We ran r²SCAN on Oᵢ[0] in hexagonal Nb₄NiInC₂ (#187) (32-atom host supercell) and found that its maximum change in position of a host atom is 0.175 Å.
When Oᵢ[0] in orthorhombic Hf₃SiC (#63) (30-atom host supercell) is calculated with r²SCAN, the maximum change in position of a host atom is 0.124 Å.